{"compound": "Ir thermal ALD on Ir(100) with CpIr(cod) as precursor and O₂ as co-reactant", "system": "doses: 10 Pa for 2 s then 100 Pa for 10 s, with 5 s purges, cod: 1,5-cyclooctadiene", "method": "a mean-field microkinetic model on r²SCAN+rVV10//rev-vdW-DF2 (worse than guessing on published processes)", "remark": "this model missed its lab check; the model has no sink for the precursor's carbon, so any that stays limits growth; no sign that the precursor is stable", "upper temperature limit of the ALD window (scanned from 50 to 400 °C) [°C]": 400}